Pt2AgCu4 (R3m), (11-20) surface, 5.4 Å film; BEEF-vdW; work function: 4.78 eV
tetragonal MgGa₂Te₄ (I4̄, tetragonal), Bi substituting for Mg, substituted fraction x = 1/5; r2SCAN; cell parameter a: 6.371 Å; unit cell dimension c: 11.56 Å; mean dopant-site bond length (CN = 4): 3.057 Å; volume change per atom: 2.550 %
cubic Rb₂PdF₆ (Fm3̄m, cubic), (111) surface, d_slab = 4.9 Å; HSE06; theoretical min. direct gap: 4.855 eV
orthorhombic Sr₂Pt₄GaAl₃ (C222, orthorhombic), La substituting for Sr, substituted fraction x = 1/6; PBEsol; near-Fermi-level density of states (DOS, window half-width ≈ 0.4 eV): 0.527 states/eV per atom
tetragonal SrPtZn (P4/nmm, tetragonal), (100) surface, d_slab = 8.7 Å; rev-vdW-DF2 (remark: doubtful); near-Fermi-level density of states (DOS, window half-width ≈ 0.2 eV): 0.385 states/eV per atom
tetragonal Pt₂CuAl (I4/mmm, tetragonal), (100) surface, d_slab = 8.0 Å; MACE-MPA-0 (machine-learned potential); E_surf: 1.65 J/m²
monoclinic CsRb₃Ag₂PAs (Pm, monoclinic); HSE06; mass density: 4.350 g/cm³; average nearest-neighbour interatomic distance: 3.033 Å; cell parameter a: 6.607 Å; lattice parameter b: 6.311 Å; unit cell dimension c: 6.764 Å; β (conventional cell): 105.8 degrees
ScZr₄N₅, (110) slab, roughly 10 Å in thickness, corresponding to a {210} face of the cubic parent; BEEF-vdW; near-Fermi-level density of states (DOS, window half-width ≈ 0.2 eV): 0.373 states/eV per atom